DFT-r2SCAN gives Au2ClCs3 in P-3m1 a density of 6.04 g/cm³, an energy above competing phases of 14 meV/atom and a cohesive energy of 2.67 eV/atom. r2SCAN+rVV10 gives BaCuLuSe3 in Cmcm a computed band gap of 1.15 eV. r2SCAN+rVV10 gives O6SrV2 in C2/m a bulk modulus of 48 GPa. DFT-r2SCAN predicts that F8Na3U in I4/mmm (remark: the magnetic order is undecided) has a largest atomic moment of 0.86 μB, a magnetisation of 0.07 T and a lead of parallel spins over the best other order of 0.0 meV per magnetic atom.